DFT results

ZnHg2MgTe4 (No. 160) by GGA-PBEsol -> GH 14.55 GPa, E_VRH 39.09 GPa, elastic stiffness coefficient c11 64.95 GPa, elastic stiffness coefficient c12 32.21 GPa, elastic stiffness coefficient c13 27.76 GPa, elastic stiffness coefficient c33 69.45 GPa
CaSrAsBr (No. 160) by PET-MAD-S 1.6+D3(BJ) (machine-learned potential) -> GH 20.75 GPa, E_VRH 51.43 GPa, elastic stiffness coefficient c11 67.24 GPa, elastic stiffness coefficient c12 21.48 GPa, elastic stiffness coefficient c13 19.06 GPa, elastic stiffness coefficient c33 47.24 GPa
GaLa3 (No. 139) by PET-OMAD-S (machine-learned potential) -> GH 16.60 GPa, E_VRH 43.99 GPa, elastic stiffness coefficient c11 63.75 GPa, elastic stiffness coefficient c12 39.57 GPa, elastic stiffness coefficient c13 27.21 GPa, elastic stiffness coefficient c33 63.68 GPa
InNi2CoSb (No. 156) by PET-OMat-S (machine-learned potential) -> GH 48.82 GPa, E_VRH 129.6 GPa, elastic stiffness coefficient c11 202.4 GPa, elastic stiffness coefficient c12 129.3 GPa, elastic stiffness coefficient c13 65.73 GPa, elastic stiffness coefficient c33 206.9 GPa
PdSrH4 (No. 71) by PET-OMAD-S (machine-learned potential) -> GH 18.36 GPa, E_VRH 47.73 GPa, polycrystalline Poisson's ratio ν (Hill average) 0.300, polycrystalline longitudinal sound velocity 3.714 km/s, polycrystalline transverse sound velocity 1.987 km/s, θD from the mean sound velocity 290.3 K
Ti2NbSn (P4/mmm) by PET-OMat-S (machine-learned potential) -> GH 52.66 GPa, E_VRH 137.4 GPa, elastic stiffness coefficient c11 167.0 GPa, elastic stiffness coefficient c12 111.7 GPa, elastic stiffness coefficient c13 76.30 GPa, elastic stiffness coefficient c33 194.5 GPa
Bi3Pt2Fe2Zr4Sb (No. 5) by PET-OMat-S (machine-learned potential) -> GH 59.18 GPa, E_VRH 153.4 GPa, polycrystalline Poisson's ratio ν (Hill average) 0.296, polycrystalline longitudinal sound velocity 4.419 km/s, polycrystalline transverse sound velocity 2.380 km/s, θD from the mean sound velocity 284.9 K
AlPtRhHf (No. 119) by PET-OMat-S (machine-learned potential) -> GH 37.95 GPa, E_VRH 106.5 GPa, elastic stiffness coefficient c11 195.9 GPa, elastic stiffness coefficient c12 191.0 GPa, elastic stiffness coefficient c13 150.9 GPa, elastic stiffness coefficient c33 275.9 GPa
ZnCoPb2O2Se2 (No. 156) by GGA-PBEsol (remark: not the ground state) -> GH 21.68 GPa, E_VRH 58.54 GPa, elastic stiffness coefficient c11 91.70 GPa, elastic stiffness coefficient c12 48.59 GPa, elastic stiffness coefficient c13 53.53 GPa, elastic stiffness coefficient c33 91.49 GPa
cubic VCsF3 by HISS -> GH 41.61 GPa, E_VRH 104.9 GPa, maximum local spin moment 2.503 μB, polycrystalline Poisson's ratio ν (Hill average) 0.261, polycrystalline longitudinal sound velocity 5.013 km/s, polycrystalline transverse sound velocity 2.852 km/s
Rb2NaIrCl6 (Fm-3m) by MACE-MPA-0+D3(BJ) (machine-learned potential) -> GH 14.05 GPa, E_VRH 35.55 GPa, elastic stiffness coefficient c11 49.44 GPa, elastic stiffness coefficient c12 13.16 GPa, elastic stiffness coefficient c44 11.83 GPa, polycrystalline Poisson's ratio ν (Hill average) 0.265
A15 OsNb3 (No. 223) by PET-OMAD-S (machine-learned potential) -> GH 92.00 GPa, E_VRH 240.7 GPa, elastic stiffness coefficient c11 363.4 GPa, elastic stiffness coefficient c12 131.8 GPa, elastic stiffness coefficient c44 78.85 GPa, polycrystalline Poisson's ratio ν (Hill average) 0.308
Al7La2Mg (No. 115) by PET-OMat-S (machine-learned potential) -> GH 33.31 GPa, E_VRH 85.12 GPa, elastic stiffness coefficient c11 97.82 GPa, elastic stiffness coefficient c12 38.21 GPa, elastic stiffness coefficient c13 49.73 GPa, elastic stiffness coefficient c33 106.2 GPa
ZrSi2C3 (No. 44) by PET-OMAD-S (machine-learned potential) -> GH 84.54 GPa, E_VRH 219.7 GPa, polycrystalline Poisson's ratio ν (Hill average) 0.299, polycrystalline longitudinal sound velocity 8.377 km/s, polycrystalline transverse sound velocity 4.485 km/s, θD from the mean sound velocity 650.0 K
B2NP (No. 122) by SevenNet-l3i5 (machine-learned potential) -> GH 141.3 GPa, E_VRH 348.4 GPa, elastic stiffness coefficient c11 347.2 GPa, elastic stiffness coefficient c12 168.2 GPa, elastic stiffness coefficient c13 135.7 GPa, elastic stiffness coefficient c33 379.9 GPa
SrCdZnSi2 (I-4m2) by SevenNet-l3i5 (machine-learned potential) -> GH 14.35 GPa, E_VRH 39.43 GPa, elastic stiffness coefficient c11 66.80 GPa, elastic stiffness coefficient c12 33.94 GPa, elastic stiffness coefficient c13 46.80 GPa, elastic stiffness coefficient c33 97.40 GPa
AlCuMo (No. 129) by MACE-MPA-0 (machine-learned potential) -> GH 67.58 GPa, E_VRH 177.8 GPa, elastic stiffness coefficient c11 242.5 GPa, elastic stiffness coefficient c12 124.2 GPa, elastic stiffness coefficient c13 119.6 GPa, elastic stiffness coefficient c33 232.6 GPa
MoHf3N4 (No. 139) by PET-OMAD-S (machine-learned potential) -> GH 126.8 GPa, E_VRH 325.4 GPa, elastic stiffness coefficient c11 545.5 GPa, elastic stiffness coefficient c12 103.2 GPa, elastic stiffness coefficient c13 83.57 GPa, elastic stiffness coefficient c33 614.3 GPa
Ag2ScInS4 (I-4) by PET-MAD-S 1.6 (machine-learned potential) -> GH 9.47 GPa, E_VRH 26.83 GPa, highest Γ-point phonon frequency of the simulation cell 341.1 cm-1, AgInS2–AgScS2 mixing energy (I-42d endmembers as reference) 2.808 meV atom⁻¹, polycrystalline Poisson's ratio ν (Hill average) 0.417, polycrystalline longitudinal sound velocity 3.949 km/s
ZrBa6Te3Se5 (No. 42) by MACE-MPA-0 (machine-learned potential) -> GH 18.86 GPa, E_VRH 47.30 GPa, polycrystalline Poisson's ratio ν (Hill average) 0.254, polycrystalline longitudinal sound velocity 3.503 km/s, polycrystalline transverse sound velocity 2.012 km/s, θD from the mean sound velocity 194.2 K
Pb3S2Se (No. 139) by GGA-PBEsol -> GH 31.70 GPa, E_VRH 80.37 GPa, elastic stiffness coefficient c11 98.45 GPa, elastic stiffness coefficient c12 60.14 GPa, elastic stiffness coefficient c13 14.32 GPa
Pt5Rh (No. 12) by PET-MAD-S 1.6 (machine-learned potential) -> GH 51.58 GPa, E_VRH 143.6 GPa, polycrystalline Poisson's ratio ν (Hill average) 0.392, polycrystalline longitudinal sound velocity 3.840 km/s, polycrystalline transverse sound velocity 1.617 km/s, θD from the mean sound velocity 220.1 K
Ga2InPAs2 (No. 8) by PET-OMat-S (machine-learned potential) -> GH 34.39 GPa, E_VRH 86.43 GPa, polycrystalline Poisson's ratio ν (Hill average) 0.257, HV (empirical estimate) 5.192 GPa, polycrystalline longitudinal sound velocity 4.630 km/s, polycrystalline transverse sound velocity 2.649 km/s
SrAl2S4 (strontium thioaluminate) (No. 97) by GGA-PBEsol -> GH 25.15 GPa, E_VRH 62.39 GPa, elastic stiffness coefficient c11 61.81 GPa, elastic stiffness coefficient c12 22.22 GPa, elastic stiffness coefficient c13 20.05 GPa